Calculated properties

Formula  Symmetry  Case  Functional  Remark  Result
non-crystalline In-Zn oxide of metal composition In:Zn = 1:2  -  O atom (bonded to 4 Zn at 1.97 to 2.02 Å), melt-quench model no. 1, without defects  r2SCAN with semicore states  such values missed their lab check; a learned potential made the glass  ¹⁷O quadrupolar coupling constant C_Q 2.61 MHz
orthorhombic TiSi$_2$  Fddd, No. 70  boron atoms randomly occupying silicon lattice sites, c = 2.9/100 per lattice site, or 4% relative to Si sites only  r2SCAN on PBEsol geometries  -  g(E$_F$), electronic density of states per atom at the Fermi level 0.37 states/(eV atom)